Calculated properties

Q: What does r²SCAN give for zinc telluride (space group F-43m) (under [100] uniaxial tensile stress)?
A: The volume strain ε_V in tension at ε = 15% is 5.7 %, the volume strain ε_V in tension at ε = 17.5% is 6.9 %, the volume strain ε_V in tension at ε = 20% is 8.2 %, the volume strain ε_V in tension at ε = 22.5% is 9.7 %, the volume strain ε_V in tension at ε = 25% is 11.2 % and the volume strain ε_V in tension at ε = 27.5% is 12.7 %.

Task: estimate the r²SCAN result for Ru2Al3 (space group I4/mmm) (Os2Al3-type, (010)[100] shear, other stress components relaxed) (remark: past the first instability in r2SCAN).
Answer: relative volume change at 35% shear strain 8.7 %

Q: What does r²SCAN give for cadmium(II) selenide (space group P63mc) (wurtzite phase, under uniaxial tensile stress in the [2-1-10] direction)?
A: The volume strain ε_V in tension at ε = 15% is -0.1 %, the volume strain ε_V in tension at ε = 17.5% is -1.1 %, the volume strain ε_V in tension at ε = 20% is -2.5 %, the volume strain ε_V in tension at ε = 21.4% is -3.5 %, the volume strain ε_V in tension at ε = 22% is -4.0 % and the volume strain ε_V in tension at ε = 22.5% is -4.4 %.

Task: estimate the r²SCAN result for cobalt monoaluminide (space group Pm-3m) (biaxial tension, ε_xx = ε_yy, σ_zz = 0, z ⊥ (111)) (remark: run without spin, though a magnetic state lies lower at the highest stress).
Answer: relative volume change at 24% biaxial strain 46.8 %